Simulation summary

PET-OMat-S (machine-learned potential) gives YScInN3 [P-3m1] (P-3m1 order with 0% unlike pairs) a heat of formation of -1.13 eV per atom.
DFT (PBE) gives PdAuSn8 [C222, No. 21] a heat of formation of -0.15 eV per atom.
DFT (PBE) gives aluminium nitride a heat of formation of -1.41 eV per atom. In experiments on AlN (P63mc), the formation enthalpy is -318.4 kJ/mol (wurtzite, 300 K).
PBE+D3(BJ) predicts that AgScBr4 [R-3m] has a heat of formation of -1.14 eV per atom.